DFT results

r2SCAN+rVV10 gives cubic zirconia(111) deposited on triclinic In4Sn3O12(01-1) a work of separation of 2.32 J/m², a shortest distance across of 2.05 Å and an interface dipole of 0.02 eV.
r2SCAN+rVV10 gives P42/mnm MoO2(100) on C2/m Y2Si2O7(110) (remark: this method failed a lab check: work of separation) a work of separation of 1.06 J/m².
r2SCAN with HSE06 band edges predicts that the ZrGa/6H-SiC(0001) metal-semiconductor junction (remark: this method failed its lab check) has an electron barrier of 0.72 eV and a hole barrier of 2.19 eV.
r2SCAN+rVV10 gives cubic cobalt(111) deposited on hexagonal zirconium(0001) a work of separation of 4.57 J/m², a shortest distance across of 2.49 Å and a contact potential of 0.87 eV.
r2SCAN+rVV10 with HSE06 band edges predicts that the cubic SiGe(110)/tetragonal PZT 50/50 (110) [perovskite (100)] interface has a valence offset (film less substrate) of 2.65 eV.
r2SCAN+rVV10 predicts that cubic boron arsenide (111)B deposited on hexagonal molybdenum ditelluride (0001) has a work of separation of 0.55 J/m² and a shortest distance across of 3.49 Å.
r2SCAN+rVV10 with HSE06 band edges gives a sodium(110) coating on BaO-ended cubic perovskite-structured barium titanate (001) an electron barrier of 0.31 eV.
r2SCAN+rVV10 with HSE06 band edges gives a lithium(110) coating on Hf-ended orthorhombic perovskite-structured strontium hafnate (010) an electron barrier of 0.89 eV.
a dielectric-dependent hybrid+SOC predicts that the interface of β-Ga1.75In0.25O3 with β-Al1.25In0.5Ga0.25O3, strained to β-Al1.25In0.5Ga0.25O3 (001) (remark: this method failed a lab check: barrier for holes) has a hole barrier from the first layer into the second of 0.191 eV.
r2SCAN with HSE06 band edges gives the Zr2Ni/H-terminated diamond(001) metal-semiconductor junction (remark: this method failed its lab check) an electron barrier of 3.92 eV and a hole barrier of 1.37 eV.
r2SCAN with HSE06 band edges predicts that the potassium/α-Ga2O3(11-20) metal-semiconductor junction (remark: this method failed its lab check) has an electron barrier of 1.96 eV and a hole barrier of 2.66 eV.
r2SCAN+rVV10 with HSE06 band edges gives I4/mmm WSi2(001) on Ia-3 Mg3P2(110) (remark: this method failed a lab check: a barrier's change between two metals on one substrate) an electron barrier of 0.78 eV and a hole barrier of 1.45 eV.
r2SCAN+rVV10 gives cubic TiRu(111) deposited on trigonal SrMg2Bi2(0001) (remark: this method failed a lab check: work of separation) a work of separation of 2.59 J/m².
HSE06+SOC gives the interface of GaP0.6875As0.3125 with GaP0.875As0.125, strained to AlP (001) an electron barrier from the first layer into the second of -0.001 eV, a hole barrier from the first layer into the second of 0.150 eV, a calculated first layer's gap of 1.997 eV and a calculated second layer's gap of 2.147 eV.
r²SCAN predicts that Nb3Sn on InAs(001) has an interface energy of 0.10 J/m².
r2SCAN+rVV10 gives Fm-3m HfO2(110), distorted by relaxation, on Fm-3m Au(110) (remark: this method missed its lab check) an electronic permittivity of the film along the normal of 4.94.
r2SCAN+rVV10 with HSE06 band edges predicts that the rhombohedral MgPdF6(21-3-2)/tetragonal magnesium fluoride (110) interface has a valence offset (film less substrate) of -0.15 eV and a conduction offset (film less substrate) of -5.54 eV.
r2SCAN+rVV10 gives cubic TbZn(111) deposited on cubic copper(111) a work of separation of 2.90 J/m², a shortest distance across of 2.45 Å and a contact potential of -1.12 eV.
r2SCAN+rVV10 with HSE06 band edges predicts that the monoclinic Ba2ZnO3(001)/tetragonal BST50(110) [perovskite (100)] interface has a valence offset (film less substrate) of -0.43 eV and a conduction offset (film less substrate) of 0.74 eV.
r2SCAN+rVV10 gives hexagonal niobium nitride (10-10) deposited on cubic YAG(110) a shortest distance across of 1.85 Å.
r2SCAN with HSE06 band edges gives Gd on BP(110) (remark: this method failed a lab check: a barrier's change between two contacts on one III–V crystal; this method failed a lab check: a barrier's change between two nitrides or other such compounds on Si or Ge; 4f levels left out) an electron barrier of 1.46 eV and a hole barrier of 0.49 eV.
r2SCAN+rVV10 predicts that an iron(110) coating on ζ-Fe2N-structured divanadium carbide (111) has a work of separation of 4.02 J/m², a work of adhesion (at most twice the metal's surface energy) of 4.02 J/m², a contact angle of 65 degrees and a spacing of 0.95 Å.
dielectric-dependent PBE0 gives amorphous Al0.6Hf0.4O1.03N0.44 on GaN (remark: a learned potential made the glass) a calculated insulator gap of 5.024 eV.
r2SCAN+rVV10 predicts that orthorhombic La2TiO5(001) deposited on orthorhombic indium monosulfide (100) has a work of separation of 1.34 J/m², a shortest distance across of 2.06 Å and an interface dipole of -2.88 eV.